First-principles data

Ca₂Pt₂Pd₂P₃ (I4̄m2), neutral Pd antisite on the P site (4-fold site), pure-element reservoirs, 36-atom supercell | OFR2 (remark: doubtful: it includes the strain energy of another functional's geometry) | energy of formation 3.11 eV
YZr₁₁ (P6/mmm), neutral missing Zr atom (next to 11 Zr), zirconium-rich, 36 atoms/cell | PBEsol | energy of formation 1.13 eV
V₅P₃ (P6₃/mcm), neutral missing vanadium atom (8-fold site), phosphorus-rich, 32 atoms/cell | LDA (remark: doubtful: it includes the strain energy of another functional's geometry) | energy of formation 0.18 eV
Ni₃Sn₂Sb₂ (P1), neutral Sb antisite on the Sn site (6-fold site), pure-element reservoirs, 35-atom supercell | r²SCAN | energy of formation 0.22 eV
Au₈CuSn₂ (Immm), neutral C at an interstitial site, pure-element reservoirs, 33-atom supercell | PBEsol | energy of formation 3.57 eV
Sr₃BiO₆ (R3̄), neutral Sr antisite on the Bi site (site 2 of 2), pure-element reservoirs, 40-atom supercell | HSE06 (remark: doubtful: it includes the strain energy of another functional's geometry) | energy of formation 4.74 eV
FeNi14Si (P4/mmm), neutral H interstitial, 32-atom cell, from the pure elements | r²SCAN | energy of formation 0.12 eV
La₃Rh₂C₂N₃ (I4/mmm), neutral missing La atom (13-fold site), pure-element reservoirs, 50-atom supercell | r²SCAN | energy of formation 3.43 eV